DFT results

LaIr2GeP [P4/nmm] was studied in r2SCAN, where its L* equals 71, its a* (CIELAB colour) equals 3, its color parameter b* equals 3 and its chroma in the CIE L*a*b* colour space equals 4.

Within r2SCAN, Al16Co7Sc6 [Fm-3m] is found to have a L* of 74, an a* (CIELAB colour) of 0.00, a color parameter b* of -2 and a chroma in the CIE L*a*b* colour space of 2.

Within r2SCAN+rVV10, SrZrSb2 [R-3m] is found to have a L* of 62, an a* (CIELAB colour) of 7, a color parameter b* of -8 and a chroma in the CIE L*a*b* colour space of 10.

Within r2SCAN, BiPd4SrAs2 [P4/mmm] is found to have a L* of 71, an a* (CIELAB colour) of 3, a color parameter b* of 0.00 and a chroma in the CIE L*a*b* colour space of 3.

Pd2YbGe2 [I4/mmm] was studied in r2SCAN, where its L* equals 78, its a* (CIELAB colour) equals 2, its color parameter b* equals 17 and its chroma in the CIE L*a*b* colour space equals 17.

Pt3PdNb2 [Pmm2] was studied in r2SCAN, where its L* equals 78, its a* (CIELAB colour) equals 1, its color parameter b* equals 0.00 and its chroma in the CIE L*a*b* colour space equals 1.

AlZn4Cu3Ca2 [P-4m2] was studied in r2SCAN, where its L* equals 92, its a* (CIELAB colour) equals -2, its color parameter b* equals 8 and its chroma in the CIE L*a*b* colour space equals 8.

AlZnCa [R-3m] was studied in r2SCAN, where its L* equals 84, its a* (CIELAB colour) equals 1, its color parameter b* equals 7 and its chroma in the CIE L*a*b* colour space equals 7.

Within r2SCAN, BiPd2BaAs [P21/m] is found to have a L* of 72, an a* (CIELAB colour) of 7, a color parameter b* of 18 and a chroma in the CIE L*a*b* colour space of 19.

BiSnPd2La [P4/nmm] was studied in r2SCAN, where its L* equals 74, its a* (CIELAB colour) equals 1, its color parameter b* equals 7 and its chroma in the CIE L*a*b* colour space equals 7.

Ga4MgY [Immm] was studied in r2SCAN, where its L* equals 83, its a* (CIELAB colour) equals 0.00, its color parameter b* equals 0.00 and its chroma in the CIE L*a*b* colour space equals 0.00.

Ti6MoRh5 [Cmmm] was studied in r2SCAN, where its L* equals 80, its a* (CIELAB colour) equals -1, its color parameter b* equals 1 and its chroma in the CIE L*a*b* colour space equals 1.